{"compound": "initially bare Ge(100), with buckled dimers (p(2×2)), after adsorbing 12.5 H per nm²", "system": "1.28 nm² cell", "method": "r2SCAN+rVV10", "remark": "a rebuilt layer, which a real surface needn't reach; from a provisional projection", "mean H-Ge ICOHP for added H bonded to 1 Ge [eV]": -6.03, "ICOBI bond index of the H–Ge bonds, averaged over added H with Ge coordination number 1": 0.94}